Simulation summary

NH2/NH-terminated β-Si3N4(0001) (6.0 NH2 nm⁻², 6.0 NH nm⁻²), band of the C-C stretch of CH bonded to two C and Ru (mixed with the bend of CH bonded to two C and Ru; the higher in wavenumber of 2 such; 2 modes per cell) at the reacting site after the step N-H* + RuCp2 → N-Ru(C5H5)* + CpH, computational cell 1.5 nm² in area by r²SCAN+rVV10 (remark: not checked against measurements; the product may have lower forms) → absolute IR intensity A per cell (E-field perpendicular to the surface) 1.0 km/mol
amorphous InGaZnO_x (In/Ga/Zn molar ratio 2/3/1), O atom (bonded to 1 In and 2 Ga; 2.84 Å from the defect) (the higher in coupling of 2 such) at an O vacancy holding two H (charge 0; as two H on metals; the missing O was bonded to 1 In and 2 Ga; nearest metals Ga at 1.8 Å, In at 2.2 Å, Ga at 2.4 Å, Ga at 3.4 Å and Ga at 3.8 Å) by LAK on r²SCAN geometries (remark: such values missed their lab check; a learned potential made the glass) → C_Q(¹⁷O) 5.08 MHz
the reaction Ni(CH2CHCH2)(Cp)* → Ni(CH2CCH2)(Cp)* + H* on Si-terminated NiSi2(111) precovered with 5.2 CH2CHCH2 per nm², 1.15 nm² cell by harmonic transition-state theory on optB88-vdW//rev-vdW-DF2 (remark: the same calculation in rev-vdW-DF2 missed its lab check on clean surfaces' barriers; the surface itself rearranges; the layer rearranges into a lower form than its reference; the layer has a lower arrangement that the search missed; counts from the reactant's rearranged layer; the top may be too high, as its layer is in a higher form than the reactant's; the search may have missed a lower arrangement of the layer; may be too fast, as any rise to the separated fragments isn't counted) → log10 of the forward rate constant in s⁻¹ at 200 °C -14.6, log10 of the forward rate constant in s⁻¹ at 300 °C -10.1, log10 of the forward rate constant in s⁻¹ at 400 °C -6.9
Se-doped AlAs (F-43m, 6.8×10²⁰ cm⁻³, 3.12% of As sites substituted), without spin-orbit coupling, periodic arrangement of neutral dopant atoms, undoped bulk r2SCAN cell dimensions by HSE06 on r²SCAN geometries (remark: not checked against measurements) → Fermi level relative to the conduction band minimum in the rigid-band model of the undoped host with the same number of electrons 0.337 eV, rigid-band DOS at E_F of the host at the same n-type carrier concentration 3.5e+21 per eV per cm³
(2×1)-reconstructed Si0.5Ge0.5(100) with each dimer atom capped by a single H, N atom (in NH2; bonded to 2 H, and to Si of the surface) of reacted NH (turned into NH2 (with H from the slab, on Si)), surface coverage 0.82 nm⁻² by r²SCAN ΔSCF on r²SCAN+rVV10 geometries (remark: one random arrangement of the alloy; other products may be lower) → binding energy E_b of the nitrogen 1s level with respect to the vacuum level of the surface without adsorbates (calibrated to one measured line) 403.07 eV
GaN:Mg,Si (8.33 and 8.33 cat%, respectively), layered hexagonal structure with the layers fixed flat, wz (0001) in-plane lattice, ε_∥ = 0%, 1 SQS, Ga40Mg4Si4N48 by r²SCAN+rVV10 → crystal volume per cation-sublattice site 21.58 Å3, c/a axial ratio 1.565, half the trace of the in-plane stress tensor (tensile positive) -19.3 GPa
clean Ta(110) surface, O atom (bonded to H and C, and to 2 Ta of the surface) of intact adsorbed EtOH, surface coverage 0.81 nm⁻² by RPBE ΔSCF on r²SCAN+rVV10 geometries (remark: not checked against measurements; at best metastable, as a reacted form is lower) → core-level O 1s binding-energy shift (relative to O bonded to H and C in gaseous EtOH, after adding the adsorbate-free surface's work function) -0.35 eV
gas-phase dissociative ionization e⁻ + Zr(OMe)4(NHMe2) → Zr(OMe)3(NHMe2) + OCH3⁺ (rearranged) + 2 e⁻ by B2GP-PLYP-D3(BJ)//ωB97X-D3(BJ) (remark: not checked against measurements) → reaction threshold energy from thermochemistry at 0 K 12.10 eV